amorphous InGaZnO4 of low density (5.24 g/cm³), O atom (bonded to 2 In and 1 Ga; to 3 In and 1 Ga without the defect; 3.12 Å from the defect) at an O vacancy holding one H (charge +1; as H on metal; the missing O was bonded to 1 In, 2 Ga and 1 Zn; nearest metals Ga at 2.0 Å, Ga at 2.0 Å, Zn at 2.1 Å, In at 2.4 Å and Zn at 3.7 Å)
functional: r2SCAN
remark: not checked against measurements; a learned potential made the glass; the structure isn't a minimum in HSE06; without the cell's charged background, about 0.2 eV higher per unit of positive charge; with the core hole its sign may differ
initial-state oxygen 1s core-electron binding energy minus its mean value in the film without defects: 0.24 eV
O 1s binding energy shift in the initial-state approximation, relative to the same atom without the defect: 0.14 eV